rhombohedral ZnSnAsSb (R3m), neutral As-site vacancy ($\mathrm{V_{As}}$), 28-atom cell
functional: PBE+D3(BJ)
density of states N(E) averaged over approximately E$_{F}$ ± 0.4 eV: 0.142 states/eV per atom

orthorhombic CoCrS$_{2}$Br$_{2}$ (Pmm2), free-standing 2D crystal, 1 layer
functional: DFT-LDA
highest spin moment of any atom: 2.700 μ_B